DFT results

r2SCAN+rVV10 predicts that the reaction SiH3Cl(g) → SiH3* + Cl* (dissociative adsorption) at the two atoms of the upper terrace's last dimer (bare Si and bare Si) on otherwise H-covered Si(001)-(2×1) with SB steps (rebonded) (4.73 nm² surface cell) (remark: this method missed its lab check on barriers) has an activation barrier (from the adsorbed state) of 0.14 eV, a transition-state energy (relative to the separated reactants) of -0.13 eV, a reverse barrier of 2.19 eV and an overall barrier (largest rise from any state to a later one) of 0.14 eV.